DFT results

r2SCAN ΔSCF on r2SCAN+rVV10 geometries gives a surface Zr atom (bonded to 6 O, and to O of the adsorbate; 1.1 Å below the adsorbate-free surface's top heavy atom) beside reacted acetylacetone (enol) (split into C5H7O2 (on Zr) and H (on O)) on hydroxyl-covered monoclinic ZrO$_2$(001) with a bridging OH density of 7.5 × 10¹⁴ cm⁻² (surface concentration Γ = 0.93 nm⁻²) (remark: its lab check passed, but had no case like this; other products may be lower; less sure for a transition metal in a compound) a zirconium 3d5/2 core-electron binding energy shift (ΔCEBE) from the same level in the substrate of 0.31 eV, a Zr 3d5/2 core-level shift excluding final-state screening, relative to the same line of the substrate of 0.20 eV and a Zr 3d5/2 core-level shift from the substrate line (final-state part only) of 0.11 eV.